compound; method; ε_d − E_F of surface-layer Ru [eV]
Ru(0001) under 1.5% of biaxial tension; r2SCAN+rVV10; -1.52